Computed values

[HSE06] AgTa₈(100) surface [No. 139], 9.6 Å slab: mean density of states in a window of roughly ±0.2 eV centred on E_F = 0.725 states/eV per atom
[r2SCAN+rVV10] NiCo₃Mn₄(110) surface [No. 123], 10.0 Å slab: work function φ = 4.4 eV
[PBEsol] Pb₂SrTe₃(112̄0) surface [No. 164], 9.2 Å slab: E_surf = 0.4 J/m^2
[HSE06] RhNbZr₂(110) surface [No. 123], 11.6 Å slab (remark: doubtful: it includes the strain energy of another functional's geometry): E_surf = 1.9 J/m^2
[r²SCAN] PtRb₃O₄ [No. 139], neutral native Rb interstitial, cell size N_atoms = 32: mean density of states in a window of roughly ±0.4 eV centred on E_F = 0.913 states/eV per atom
[HSE06+D3] ScI₃ [No. 148], 2D sheet, 3-layer stack: mean nearest-neighbour distance = 2.882 Å, vertical distance between the top and bottom atoms = 17.40 Å, mean layer spacing = 7.027 Å
[MGGAC] InMoHf₂(110) surface [No. 123], 9.7 Å slab: mean density of states in a window of roughly ±0.2 eV centred on E_F = 0.924 states/eV per atom
[HSE06] AlCo₂Si₂ [No. 164], Mo substitutional on Co, 8.33% Mo doping: mean density of states in a window of roughly ±0.4 eV centred on E_F = 0.261 states/eV per atom
[HSEsol] MoW₄Nb₃(110) surface [No. 99], 4.5 Å slab: mean density of states in a window of roughly ±0.2 eV centred on E_F = 0.993 states/eV per atom
[BEEF-vdW] Al₅Co₆Fe [No. 12], Hg substitutional on Al (site 3 of 3), 1 in every 15 substituted (remark: doubtful: it includes the strain energy of another functional's geometry): energy of substitution = 3.5 eV
[HSEsol] GaAg₆Au₅, (001)-cut slab, approximately 12 Å in thickness, {110}-oriented with respect to the parent tetragonal axes: work function φ = 4.6 eV
[PBEsol+DMFT] Heusler SnNi₂Hf: maximum long-time d-shell magnetic moment in the paramagnetic phase = 0.049 μ_B, maximum equal-time d-shell moment = 0.970 μ_B, quasiparticle mass enhancement = 1.200